{"compound": "copper zinc scandium sulfide (Cu4Zn2Sc2S7)", "space_group": "P3m1", "method": "r2SCAN meta-GGA", "formation enthalpy [eV per atom]": -1.06}
{"compound": "CaScAg2 intermetallic", "space_group": "Fm-3m", "system": "(331) facet", "method": "DFT (PBE)", "surface energy per unit area [J/m2]": 0.80}
{"compound": "H2N–Si–O–Si(O)(O)–H dimer under +1% strain", "method": "DFT (PBE)", "strain plus steric repulsion energy [eV per dimer]": 0.28, "ionization energy (IE) [eV]": 4.34}
{"compound": "InP:Ge ([Ge] = 1×10¹³ cm⁻³, ε = +0.3%)", "method": "VASP (r²SCAN)", "impurity binding energy [meV]": 100, "square root of the mean-square radius [nm]": 1.35, "carrier freezeout temperature (Tfo) [K]": 100}
{"compound": "K3BrCl2", "space_group": "I4/mmm", "method": "r²SCAN+rVV10", "atomic volume [Å³ per atom]": 31.9}
{"compound": "PbSnTe2", "space_group": "R-3m", "system": "(10-17) surface", "method": "r²SCAN+rVV10", "surface energy per unit area [J/m2]": 0.38}
{"compound": "Mg6Al2O9", "space_group": "P-31m", "method": "r2SCAN meta-GGA", "magnetic moment [Bohr magnetons per atom]": 0.00}
{"compound": "ZrTiPd2 intermetallic", "space_group": "Pmmn", "system": "non-spin-polarized", "method": "r2SCAN meta-GGA", "atomic volume [Å³ per atom]": 17.5}
{"compound": "SbOCl (antimony chloride oxide)", "space_group": "P4/nmm", "system": "(001) facet", "method": "HSE06, with the vacuum from r²SCAN+rVV10", "ionization energy of the lowest-energy surface (HSE06) [eV]": 7.56, "HSE06 electron affinity [eV]": 4.86}
{"compound": "La3PS3", "space_group": "R3c", "method": "r2SCAN meta-GGA", "magnetic moment [Bohr magnetons per atom]": 0.00}
{"compound": "nickel cadmium boride (Ni7Cd2B7)", "space_group": "Cmcm", "method": "r2SCAN meta-GGA", "magnetic moment [Bohr magnetons per atom]": 0.00}
{"compound": "D03 LaMg3", "method": "r²SCAN+rVV10", "computed VBM–CBM gap [eV]": 0.00, "experiment": "band gap 0 eV (a metal, no gap)"}